Calculations on ordered Mg0.75Hg0.25Te (R3m, #160) with r2SCAN+rVV10 yield a formation energy of -0.81 eV/atom.
Calculations on O12Y4Zr3 (P-1, #2) with HSE yield a formation energy of -3.70 eV/atom.
Calculations on NdMn4Si2 (P42/mnm) with r²SCAN yield a formation energy of -0.46 eV/atom.
Calculations on Y16Al15RhO48 (P-1) with r2SCAN0 yield a formation energy of -3.64 eV/atom.